| formula | symmetry | functional | magnetization M [Bohr magnetons per atom] |
|---|---|---|---|
| NaMoF$_6$ | Fm$\bar{3}$m, no. 225 | r2SCAN | 0.12 |
| TiSnS3 | Pnma | PBEsol | 0.00 |
| VPt2 | Cmcm | PBEsol | 0.00 |
| chalcopyrite NaPN$_2$ | - | r2SCANh | 0.00 |
| Ca$_2$Ag$_9$Al$_8$ | R$\bar{3}$m, no. 166 | r2SCAN | 0.00 |
| RbAsSeS | Cm, no. 8 | rev-vdW-DF2 | 0.00 |
| β-trimagnesium diarsenide | - | r2SCAN+rVV10 | 0.00 |
| RbScF4 | Cmc21 | r2SCAN+rVV10 | 0.00 |